Simulation summary

zinc-blende aluminum arsenide (F-43m), +3% shear, axes [001] and [110] / LDA / energy relative to the unstrained cell: 3.403 meV/atom / shear stress: 1.607 GPa
In2GaAl2P5 (R3m) / PBEsol (remark: doubtful) / mean electronic relative permittivity: 9.835 / mean lattice thermal conductivity at 300 K: 29.01 W/(m K) / lattice thermal conductivity across the c axis at 300 K: 34.84 W/(m K) / lattice thermal conductivity along the c axis at 300 K: 17.36 W/(m K) / mean lattice thermal conductivity at 300 K with a single isotope of each element: 29.32 W/(m K) / long-wavelength refractive index (mean over directions): 3.136
Al3InN4 (Pm), biaxially strained by +2% in the (010) plane / r2SCAN / volume: 11.9 Å³ per atom
Co5Ni (P2/m) / HISS (remark: doubtful: the cell isn't fully relaxed) / net magnetic moment: 1.83 μB per atom
Y2Ba2O5 (C2/m), ε_[100] = -1.5%, uniaxial / LDA / calculated smallest direct gap: 2.895 eV
Cd2MgS3 (Immm) / PBEsol / shear modulus (Hill average): 41.53 GPa / Young's modulus (Hill average): 106.7 GPa / Poisson's ratio (Hill average): 0.285 / longitudinal speed of sound in a polycrystal: 5.243 km/s / transverse speed of sound in a polycrystal: 2.877 km/s
Hf2Ti2N4SO (Amm2) / SCAN / hole mass (harmonic mean over directions): 0.593 m_e
GaCdPdBa (R3m), ε_[0001] = -1%, uniaxial / PET-OMAD-S (machine-learned potential) / volume: 25.5 Å³ per atom